{"compound": "orthorhombic cesium beryllium fluoride CsBeF3 (1 0 0)", "space_group": "P212121", "system": "9.6 Å film", "method": "r2SCAN-L", "electron affinity [eV]": 0.46}
{"compound": "Li2O", "system": "(311) film, about 14 Å thick", "method": "rVV10", "electron affinity [eV]": 1.87}
{"compound": "In4S2Se3Te", "system": "2D slab", "method": "HISS+SOC", "remark": "doubtful", "electron affinity [eV]": 5.46}
{"compound": "monoclinic TeS2", "space_group": "C2", "system": "2D slab, 2 layers", "method": "TASK", "electron affinity [eV]": 3.31}
{"compound": "chalcopyrite GaAgS2 (1 1 0)", "system": "4.0 Å film", "method": "DFT-r2SCAN", "electron affinity [eV]": 3.58}
{"compound": "magnesium tin nitride MgSnN2", "system": "(100)-oriented film, about 9 Å thick ({10-10} on the underlying hexagonal axes), with Pb for the outermost Sn", "method": "HSE12", "electron affinity [eV]": 4.53}
{"compound": "YScCSe", "space_group": "R3m", "system": "(11-20) surface, 5.4 Å film", "method": "DFT (LDA)", "electron affinity [eV]": 3.01}
{"compound": "orthorhombic magnesium cadmium oxide MgCd2O3 (1 0 0)", "space_group": "Cmc21", "system": "5.3 Å film", "method": "DFT (LDA)", "electron affinity [eV]": 4.78}
{"compound": "tetragonal Al2CO (1 1 0)", "space_group": "I-42d", "system": "4.7 Å film", "method": "DFT-r2SCAN", "electron affinity [eV]": 4.15}
{"compound": "tetragonal cesium rubidium bromide CsRb4Br5 (0 0 1)", "space_group": "I4/mmm", "system": "17.3 Å film", "method": "DFT-r2SCAN", "electron affinity [eV]": 1.18}
{"compound": "MgCuP", "space_group": "P4/nmm", "system": "(001) surface, 12.2 Å film", "method": "mTASK", "electron affinity [eV]": 0.78}
{"compound": "trigonal calcium nitride Ca3N2 (10-11)", "space_group": "P-3m1", "system": "8.9 Å film", "method": "WC", "electron affinity [eV]": 0.34}
{"compound": "magnesium cadmium mercury sulfide MgCdHgS3", "system": "(010)-oriented film, about 8 Å thick ({100} on the underlying tetragonal axes)", "method": "PBEsol+D3", "electron affinity [eV]": 4.35}
{"compound": "monoclinic Hf2SeTe3", "space_group": "Pm", "system": "2D slab, 1 layer", "method": "HSE06+D3(BJ)", "remark": "doubtful", "electron affinity [eV]": 4.62}
{"compound": "chalcopyrite SnMgSb2 (1 1 0)", "system": "6.9 Å film", "method": "DFT-PBEsol", "electron affinity [eV]": 4.64}
{"compound": "monoclinic rubidium cadmium zinc sulfide Rb2CdZn2S4 (0 1 0)", "space_group": "C2/m", "system": "5.8 Å film", "method": "DFT-HSE06", "electron affinity [eV]": 2.80}
{"compound": "Cs2PdSb2", "space_group": "Cmcm", "system": "(010) surface, 15.1 Å film", "method": "DFT-r2SCAN", "electron affinity [eV]": 1.36}
{"compound": "orthorhombic Au2Rb2SeTe (0 1 0)", "space_group": "Amm2", "system": "3.5 Å film", "method": "DFT-PBEsol", "remark": "doubtful: the cells may differ in a second way, such as a distortion that only some of them made, so their differences needn't come from the stated change", "electron affinity [eV]": 2.66}
{"compound": "monoclinic ZrHfSe3Te", "space_group": "C2/m", "system": "2D slab, 1 layer", "method": "HISS", "electron affinity [eV]": 5.01}
{"compound": "rhombohedral platinum palladium sulfide Pt3PdS8", "space_group": "R-3m", "system": "2D slab, 1 layer", "method": "HSE06+D3", "electron affinity [eV]": 4.92}
{"compound": "tetragonal silver mercury bromide Ag2HgBr4 (1 0 1)", "space_group": "I-42m", "system": "10.7 Å film", "method": "TASK", "electron affinity [eV]": 4.44}
{"compound": "rhombohedral CdMgSeTe (11-20)", "space_group": "R3m", "system": "11.0 Å film", "method": "DFT (LDA)", "electron affinity [eV]": 4.12}
{"compound": "UO2F2", "system": "Se_{F} in a sheet, 1 in 14", "method": "DFT-HSE06", "remark": "doubtful: the result may have an error that comes from the set-up or the analysis", "electron affinity [eV]": 6.86}
{"compound": "monoclinic magnesium cadmium zinc selenide MgCdZn2Se4 (0 1 0)", "space_group": "Cm", "system": "6.2 Å film", "method": "DFT-PBEsol", "electron affinity [eV]": 3.78}